DFT results

With r2SCAN, we obtain for VMo (space group Cmmm) a V/N of 14.4 Å3/atom. With r2SCAN, we obtain for Sr3PdIn3Ge2 (space group P-62m) an intensity reflection coefficient at 450 nm of 46 %, an intensity reflection coefficient at 550 nm of 57 %, an intensity reflection coefficient at 633 nm of 60 % and an intensity reflection coefficient at 650 nm of 59 %.